{"formula": "ZrHfO4", "sg": "Pc, No. 7", "case": "O self-interstitial (O_i), N↑ − N↓ equivalent to 1 μB at q = +1 and 0 μB at q = 0", "xc": "HISS", "remark": "one charge is never the lowest (negative U); such values missed their lab check", "PL band width W(0 K) for electron capture by the +1 state [eV]": 0.61}
{"formula": "the reaction Al(CH3)2Cl* → Al(CH3)2* + Cl* on Al/Rh-terminated RhAl(110) precovered with 3.0 CH2CHCH2 per nm²", "case": "1.01 nm² cell", "xc": "harmonic transition-state theory on r2SCAN+rVV10//rev-vdW-DF2", "remark": "the same calculation in rev-vdW-DF2 missed its lab check on clean surfaces' barriers; may be too fast, as any rise to the separated fragments isn't counted", "log10 k_fwd (s⁻¹) at 200 °C": 6.1, "log10 k_fwd (s⁻¹) at 300 °C": 7.2, "log10 k_fwd (s⁻¹) at 400 °C": 8.1, "log10 of the probability of reaction per impinging gas molecule at 300 °C, provided the layer does not block it": 0.0}
{"formula": "bare RuO2(110) surface", "case": "ordered monolayer of the carboxylic acid C5H10O2 (R-COOH → RCOO* + H*, R = butyl, H* on a surface anion), grafting density 5.1 molecules/nm², 2 per simulation cell", "xc": "rev-vdW-DF2", "remark": "not checked against measurements; r2SCAN+rVV10's magnetism here may be an artefact", "surface work function prior to functionalisation [eV]": 5.68}
{"formula": "pristine Re(0001)", "case": "ordered monolayer of the phosphonic acid C8H19O3P (R-PO(OH)2 → RPO3H* + ½ H2, R = octyl), grafting density 5.08 molecules/nm², 1 per simulation cell", "xc": "r2SCAN+rVV10 on rev-vdW-DF2 geometries", "remark": "not checked against measurements", "reaction energy per molecule relative to the uncoated surface and gas-phase molecules (negative = favorable) [eV]": -3.19, "surface work function prior to functionalisation [eV]": 5.17}
{"formula": "GaN", "sg": "P6_3mc, No. 186", "case": "Li replacing Ga at a mixed edge–screw threading dislocation with an a+c Burgers vector, slip vector 1/3⟨11-23⟩, slip plane (1-100), line sense [0001], minimum-energy core found, single defect in a cell 10.4 Å long along the line", "xc": "DFT-r2SCAN", "remark": "not checked against measurements", "core-site defect level (0/-2) above bulk E_v [eV]": 1.50, "bulk defect level (0/-1) above E_v [eV]": 0.25, "bulk defect level (-1/-2) above E_v [eV]": 0.73}
{"formula": "wurtzite InN", "sg": "P63mc", "case": "interstitial Au", "xc": "DFT-HSE06", "remark": "a lower state may be missing; a further charge may be stable; this method missed its lab check", "maximum stable charge state [e]": 1, "minimum stable charge state [e]": 0.00}
{"formula": "a Ge dangling bond (backed by two Si and one Ge) near the interface of SiO2 on relaxed Si0.5Ge0.5(001)", "case": "1.4 Å into the Si0.5Ge0.5 from interface 1, total charge 0, reaction: Ge-Cl + H2O → Ge-OH + HCl", "xc": "r2SCAN+rVV10", "remark": "one path at one site in one model; an end point may not be fully relaxed; the climb out of an intermediate well exceeds this barrier; more than one step, with one saddle converged; not checked against measurements", "energy of the transition state relative to the final state [eV]": 0.08}
{"formula": "alpha-Al2O3", "sg": "R-3c, No. 167", "case": "Ag substituting for Al (Ag_Al), charge -1, spin 1/2, about C1 symmetry, nucleus: O with 3 Al at 1.81 to 1.95 Å and 1 Ag at 2.02 Å, 2.02 Å from the atom with the most spin", "xc": "PBEsol on HSE06 geometries", "¹⁷O isotropic hyperfine coupling constant [MHz]": -43.6, "uniaxial hyperfine constant b of the oxygen-17 nucleus (A∥ = a + 2b) [MHz]": -25.9, "net spin within the atom's Voronoi cell [electrons]": 0.153}